Within HSE06 hybrid DFT, selenium on a lattice site complexed with a single vacancy in diamond cubic silicon in Fd$\bar{3}$m (in its lowest form at each charge) (remark: the spin is unsure) is found to have a change in defect formation energy at -1.5% volumetric strain under hydrostatic deformation, charge state 0 of -107 meV, a change in defect formation energy at +1.5% volumetric strain under hydrostatic deformation, charge state 0 of 80 meV, a change in defect formation energy at -2% biaxial strain in the (001) plane, most favorable orientation, charge state 0 of -250 meV, a change in defect formation energy at +2% biaxial strain in the (001) plane, most favorable orientation, charge state 0 of 76 meV, a ΔE$_{form}$ (-1% strain, uniaxial stress ∥ [110], q = 0, most stable orientation) of -81 meV and a ΔE$_{form}$ (+1% strain, uniaxial stress ∥ [110], q = 0, most stable orientation) of -3 meV.

Within DD-r2SCAN, a substitutional rhodium impurity at the gallium site in zinc-blende gallium(III) phosphide (net spin 1 μB at charge +1 and 0 μB at charge 0) (remark: the spin is unsure; a lower electronic state was found; such values missed their lab check) is found to have an E(q = +1, R$_{eq}$ of q = 0) − E(q = +1, R$_{eq}$ of q = +1) of 0.26 eV, a Huang–Rhys factor in charge state +1, starting from the geometry of charge state 0 of 24, an effective phonon energy at charge +1, +1/0 configuration coordinate of 10 meV, an E(q = 0, R$_{eq}$ of q = +1) − E(q = 0, R$_{eq}$ of q = 0) of 0.26 eV, a Huang–Rhys factor in charge state 0, starting from the geometry of charge state +1 of 17 and an effective phonon energy at charge 0, +1/0 configuration coordinate of 15 meV.

Within PBEsol ΔSCF on r2SCAN geometries, F on O's site next to a vacancy of Hf in HfSiO4 in I41/amd (charge -3, atom: Hf with 7 O at 1.96 to 2.33 Å and 1 F at 2.40 Å, 2.4 Å from the defect) (remark: such values missed their lab check, which had only other elements; the frozen core may make Hf's shifts 10 to 20% too large) is found to have a Hf 4f BE shift vs. pristine crystal of -0.70 eV.

Within TASK, a missing oxygen atom with 2 added hydrogen atoms near the Si(001)/Si$_{4}$O$_{5}$N$_{2}$ interface (1.5 Å into the amorphous Si4O5N2 from interface 1) (remark: one site in one model; one charge is only metastable; the passivant doesn't stay bonded at the defect; the same calculation in HSE06 missed its lab check) is found to have a thermodynamic charge-state transition energy (+2/0) from the top of the silicon valence band of -0.92 eV.

Within rev-vdW-DF2, a single Sc-for-Ti substitution 0.6 Å deep in the Si/Ti-terminated C54-TiSi$_{2}$(131) slab (axes a < b < c) (remark: this method missed its lab check on pure metals) is found to have an energy to replace one titanium atom with scandium using the elemental solids as reservoirs of 0.16 eV and an energy of segregation from the corresponding site 4.6 Å deep to this site (negative if favorable) of -0.49 eV.

Within a mean-field microkinetic model on r2SCAN+rVV10//rev-vdW-DF2 (worse than guessing on published processes), thermal Ru ALD on Ru(10$\bar{1}$1) using Ru(C$_{6}$H$_{6}$)(chd) followed by N$_{2}$H$_{4}$ (doses: 10 Pa for 2 s then 100 Pa for 10 s, with 5 s purges, chd: 1,3-cyclohexadiene) (remark: this model missed its lab check; the model has no sink for the precursor's carbon, so any that stays limits growth; no growth of Ru, with solid C favoured; that may be false, as this functional puts deposition too far uphill; a gap in growth may be false, as a full layer can jam in the model) is found to have a net per-cycle Ru growth at 200 °C of 0.00 atoms/nm² and a net per-cycle Ru growth at 300 °C of 0.00 atoms/nm².

A surface Ga atom (bonded to 3 N, and to Cl of the adsorbate; 1.7 Å below the adsorbate-free surface's top heavy atom) beside reacted SiMe3Cl (split into C3H10OSi (with OH from the slab, with no bond to the surface) and Cl (on Ga)) on OH/H-terminated GaN(10$\bar{1}$0) (one OH on each top-layer Ga, one H on each top-layer N) (coverage 1.01 per nm²) was studied in r2SCAN ΔSCF on r2SCAN+rVV10 geometries (remark: its lab check passed, but had no case like this; its calibration, in a metal, may not carry over; other products may be lower), where its binding energy E$_{b}$ of the gallium 2p3/2 level with respect to the vacuum level of the surface without adsorbates (calibrated to one measured line) equals 1122.60 eV.

gaseous MnCp(CO)2(NH3) (name: amminedicarbonyl(cyclopentadienyl)manganese) was studied in ωB97M-V//ωB97X-D3(BJ), where its E(cation//cation) − E(cation//neutral) equals -0.35 eV.

gaseous C2H2 (name: acetylene) was studied in binary-encounter-Bethe (BEB) theory on G0W0 levels//ωB97X-D3(BJ) (remark: not checked against measurements), where its E(σ$_{max}$) for electron-impact ionization equals 72 eV.

Within RPBE//r2SCAN+rVV10, a rearranged, initially bare monoclinic ZrO$_{2}$(001) surface at an adsorbed HF coverage of 8.4 nm⁻² (1.07 nm² cell) (remark: a rebuilt layer, which a real surface needn't reach) is found to have a vacuum potential energy step change from the unmodified surface, relative to the deep-slab potential of -0.26 eV.

a freestanding HfO$_{2}$ membrane with (101) faces and 8 cation layers, derived from the polar oIII polymorph (Pca2_1) (polar axis c, with 5 H2O taken up on each face per 36 Å² cell) was studied in r2SCAN+rVV10 (remark: not checked against measurements), where its Δd_1,2/d$_{bulk}$ (cation layers counted from the positive-polarization face) equals -8.1 %, its Δd_2,3/d$_{bulk}$ (cation layers counted from the positive-polarization face) equals 2.4 %, its Δd_3,4/d$_{bulk}$ (cation layers counted from the positive-polarization face) equals 1.6 %, its Δd_4,5/d$_{bulk}$ (cation layers counted from the positive-polarization face) equals 1.1 %, its Δd_5,6/d$_{bulk}$ (cation layers counted from the positive-polarization face) equals 1.3 % and its Δd_6,7/d$_{bulk}$ (cation layers counted from the positive-polarization face) equals 0.8 %.

An N atom (bonded to 2 Si at 1.74 to 1.75 Å with an angle of 145°; 0.0 Å from the defect's centre; 3.4 Å into the amorphous Si3N4 from the interface at the N face (000-1) of Al0.25Ga0.75N) at an N dangling bond (backed by two Si) (charge 0; spin moment 1 μB; 3.4 Å into the amorphous Si3N4 from the interface at the N face (000-1) of Al0.25Ga0.75N) in a stack of Si$_{3}$N$_{4}$/Al$_{0.25}$Ga$_{0.75}$N structure with polar interfaces was studied in HSE06 hybrid DFT (remark: one small model of the interface), where its ground-state N partial charge from intrinsic atomic orbitals equals -0.82 e.

Within r2SCAN+rVV10//rev-vdW-DF2, the reaction Ti(N(CH3)2)2Cl2* → Ti(N(CH3)2)2Cl* + Cl* on Al-terminated Al3Ti(110) precovered with 8.6 Cl per nm² (1.4 nm² cell) (remark: the same calculation in rev-vdW-DF2 missed its lab check on clean surfaces' barriers; the surface itself rearranges; the layer rearranges into a higher form than its reference, and a lower one may exist; may include a further rebuilding of the surface; the layer is metastable; only an estimate, as no saddle converged; it binds differently on the clean surface) is found to have a ΔE$_{a}$,app (covered − clean), with gas-phase reference states of 2.71 eV.

A substitutional beryllium impurity at the gallium site complexed with an arsenic vacancy in zinc-blende gallium(III) arsenide in F$\bar{4}$3m (charge +1, spin 1/2, about Cs symmetry, nucleus: Ga with 4 As at 2.45 to 2.47 Å, 4.04 Å from the atom with the most spin) was studied in r2SCAN on HSE06 geometries (remark: this charge is never the stable one), where its ∫(ρ↑ − ρ↓) dV over the atom's Voronoi cell equals 0.018 electrons.

The reaction O-H* + SiH2Cl2 → O-SiH2Cl* + HCl (first ligand exchange) on hydroxylated β-Ga$_{2}$O$_{3}$(010), with 5.8 terminal OH and 5.8 bridging OH per nm² (1.37 nm² cell) was studied in transition-state theory on HSE06-D3(BJ)//r2SCAN+rVV10 (remark: r2SCAN+rVV10 missed its lab check on barriers; a higher saddle may lie on the way; a lower path may exist; other bonds change too), where its log10 of the reaction rate per free site (s⁻¹) from the gas phase at 1 Torr and 100 °C equals 2.9, its log10 of the reaction rate per free site (s⁻¹) from the gas phase at 1 Torr and 200 °C equals 2.5, its log10 of the reaction rate per free site (s⁻¹) from the gas phase at 1 Torr and 300 °C equals 2.2 and its log10 of the reaction rate per free site (s⁻¹) from the gas phase at 1 Torr and 400 °C equals 2.0.

A Si atom (in C2H6Si; bonded to 2 C, and to 3 Ta of the surface) of reacted SiMe3Cl (split into C2H6Si (on Ta), CH3 (on Ta) and Cl (on Ta)) on bare θ-TaN(0001), ending in Ta (coverage 1.12 per nm²) was studied in PBEsol ΔSCF on r2SCAN+rVV10 geometries (remark: not checked against measurements; the surface is metastable, as it has a lower form; other products may be lower), where its Si 2p3/2 core-level shift relative to Si bonded to 3 C and Cl in gas-phase SiMe3Cl (adsorbate-free surface's work function added) equals -2.25 eV.

Within r2SCAN meta-GGA, a Ga atom (bonded to 4 O; 2.34 Å from the defect) at interstitial H (charge +1; as a hydroxyl; nearest metals Ga at 2.3 Å, Ga at 2.5 Å, Ga at 2.6 Å, In at 2.8 Å and In at 2.9 Å) in amorphous In-Ga oxide (In:Ga = 1:2) (remark: not checked against measurements; a learned potential made the glass; without the cell's charged background, about 0.2 eV higher per unit of positive charge; with the core hole its sign may differ) is found to have an initial-state Ga 1s core-level shift (CLS) from the mean Ga binding energy in the defect-free film of 0.12 eV and a Ga 1s BE shift (initial state only, same atom, defective minus pristine) of 0.21 eV.

Within r2SCAN+rVV10//rev-vdW-DF2, the transfer of one hydrogen atom from AlH(CH$_{3}$)$_{2}$* to the surface, leaving Al(CH$_{3}$)$_{2}$*, on I-modified Al$_{3}$Sc(111) (Al/Sc-terminated, 5.2 preadsorbed I/nm²) (1.16 nm² cell) (remark: the same calculation in rev-vdW-DF2 missed its lab check on clean surfaces' barriers; any barrier to entering the layer is left out) is found to have an E$_{TS}$ relative to the gas-phase reactant of -1.22 eV.

A substitutional carbon impurity at the silicon site complexed with an oxygen vacancy in α-quartz silicon dioxide (net spin 1 μB at charge -1 and 0 μB at charge -2) was studied in HISS (remark: it has rearranged away from the named sites; such barriers missed their lab check, and real ones can be far lower), where its height of the crossing point above the initial-state minimum in the configuration coordinate diagram, electron capture at q = -1 equals 0.11 eV and its Marcus barrier height for electron trapping at the defect with charge -1 equals 0.11 eV.

Within r2SCAN-D4/SMD//B3LYP-D4, the OH⁻-induced splitting of the Sn–O bond in a water-solvated tin silicate cluster (SnF$_{3}$-OSi(OH)$_{3}$) (3 further explicit waters, etchant at 1 mol/L, hydrolysis) (remark: this method missed its lab check; the change with temperature is unreliable; the metal has fewer neighbors than in many solids, so may react far more easily than its film; the metal may hold too few waters; ωB97M-V's barriers on metals are below measured ones; forms with a further bridge, which can be much lower, were left out) is found to have a per-bond log10 TST rate (rate in s⁻¹) for 1 M etchant at T = 80 °C of 5.2.

gaseous hfac (name: the neutral radical of the hexafluoroacetylacetonato ligand) was studied in G0W0@ωB97X-D3(BJ)//ωB97X-D3(BJ) (remark: not checked against measurements), where its binding energy of occupied level 13, counted from the highest, with levels of like energy grouped equals 17.1 eV, its binding energy of occupied level 14, counted from the highest, with levels of like energy grouped equals 17.5 eV, its binding energy of occupied level 15, counted from the highest, with levels of like energy grouped equals 17.5 eV, its binding energy of occupied level 16, counted from the highest, with levels of like energy grouped equals 18.3 eV, its binding energy of occupied level 17, counted from the highest, with levels of like energy grouped equals 19.9 eV and its binding energy of occupied level 18, counted from the highest, with levels of like energy grouped equals 21.0 eV.

A substitutional phosphorus impurity at the silicon site complexed with a substitutional scandium impurity at the silicon site in 4H-silicon carbide in P6$_{3}$mc (4H polytype, charge +1, spin 1/2, on the quasi-cubic site of Si and the quasi-cubic site of Si, about C1 symmetry, nucleus: Sc with 5 C at 2.09 to 2.93 Å, part of the defect, 2.15 Å from the atom with the most spin) was studied in r2SCAN on HSE06 geometries (remark: not checked against measurements), where its eQV_zz/h at the ⁴⁵Sc nucleus equals -10.4 MHz.

Within DFT (PBEsol), randomly placed F atoms on Si sites in NiSi in Pnma (3.1 per 100 lattice sites, or 6% of the Si sites) (remark: a cell changed shape, which a film might not allow) is found to have a root-mean-square displacement of atoms from their ideal lattice positions of 0.12 Å and a max. principal strain vs. ideal crystal of equal volume, any cell, ±2 % points of 4.1 %.

Within r2SCAN molecular dynamics, one impact of a neutral 5 eV Cl atom on NH$_{2}$/NH-terminated amorphous Si$_{3}$N$_{4}$ after structural rearrangement (incident along the normal, aimed at a point 0.1 Å from the highest Si atom, on a line that passes 0.60 Å from H 0.7 Å above the top and 0.66 Å from N at the top, slab at 0 K) (remark: one trajectory, not a mean; a learned potential made the glass) is found to have a maximum depth d$_{max}$ of Cl below the topmost host atom (negative above it) of 0.39 Å, a closest-approach distance r$_{min}$ of the projectile to any hydrogen atom of 1.48 Å, a closest-approach distance r$_{min}$ of the projectile to any nitrogen atom of 2.00 Å and a closest-approach distance r$_{min}$ of the projectile to any silicon atom of 1.94 Å.